At the r2SCAN level, the Sn_Ge defect in simple cubic Ge (1-in-32 replacement) shows a lattice parameter a of 2.692 angstrom, a doped-site bond distance d_avg, averaged over the 6 nearest neighbours of 2.803 angstrom and a change in average atomic volume of 1.520 %.